Simulation summary

compound & symmetry & method & mean electron mass [electron masses] \\
\hline
TaRb$_{2}$CsTe$_{4}$ & I$\bar{4}$2m & DFT (r2SCAN) & 0.81 \\
Cs2NbO3F & I4mm & vdW-DF3-opt1 & 0.44 \\